Computed values

formula & symmetry & system & method & remark & result \\
\hline
ScNiB3 & P-6m2 & (0001) surface & r2SCAN meta-GGA & on the second side of (0001), next to Ni & dissociation barrier of adsorbed H$_2$O (r2SCAN) 0.43 eV; r2SCAN TS energy for H$_2$O dissociation relative to the gas-phase molecule and clean surface -0.3 eV; r2SCAN dissociative adsorption energy of H$_2$O (adjacent fragments) -1.74 eV \\
Ta$_3$SnC$_2$ & #194 & (0001) face & r2SCAN meta-GGA & on the Ta side of (0001), next to Ta & dissociation barrier of adsorbed H$_2$O (r2SCAN) 0.43 eV; r2SCAN TS energy for H$_2$O dissociation relative to the gas-phase molecule and clean surface -0.36 eV; r2SCAN dissociative adsorption energy of H$_2$O (adjacent fragments) -2.68 eV \\
Ni26Pt5AuGe29Si2B & Pm & (011) surface & r2SCAN meta-GGA & on the Ge7B side of (011), O next to B, H to Pt & dissociation barrier of adsorbed H$_2$O (r2SCAN) 0.26 eV; r2SCAN TS energy for H$_2$O dissociation relative to the gas-phase molecule and clean surface -0.3 eV \\
TaNb$_2$C$_2$ & #166 & (01$\bar{1}$5) face & r2SCAN meta-GGA & on (01−15), next to Nb & dissociation barrier of adsorbed H$_2$O (r2SCAN) 0.28 eV; r2SCAN dissociative adsorption energy of H$_2$O (adjacent fragments) -2.37 eV; r2SCAN TS energy for H$_2$O dissociation relative to the gas-phase molecule and clean surface -0.5 eV \\
Ir$_6$ZnAl$_5$ & #123 & (001) face & r2SCAN meta-GGA & on the Ir side of (001), nearest to Ir & dissociation barrier of adsorbed H$_2$O (r2SCAN) 0.78 eV; r2SCAN dissociative adsorption energy of H$_2$O (adjacent fragments) -0.94 eV; r2SCAN TS energy for H$_2$O dissociation relative to the gas-phase molecule and clean surface -0.05 eV \\
MoNi$_{20}$Zn$_2$B$_6$ & #216 & (111) face & r2SCAN meta-GGA & on the Ni6Zn side of (111), next to Ni & dissociation barrier of adsorbed H$_2$O (r2SCAN) 0.69 eV; activation barrier E$_a$ for dissociative adsorption of H$_2$O(g) calculated with the r2SCAN functional 0.11 eV; r2SCAN TS energy for H$_2$O dissociation relative to the gas-phase molecule and clean surface 0.11 eV \\
Ni$_{12}$Pd$_4$B & #229 & (111) face & r2SCAN meta-GGA & on the B side of (111), O next to B, H to B and Ni & dissociation barrier of adsorbed H$_2$O (r2SCAN) 0.30 eV; r2SCAN TS energy for H$_2$O dissociation relative to the gas-phase molecule and clean surface -0.32 eV \\
CoIrZnAl & F-43m & (110) surface & r2SCAN meta-GGA & on (110), O next to Al, H to Ir & dissociation barrier of adsorbed H$_2$O (r2SCAN) 0.41 eV; r2SCAN TS energy for H$_2$O dissociation relative to the gas-phase molecule and clean surface -0.14 eV \\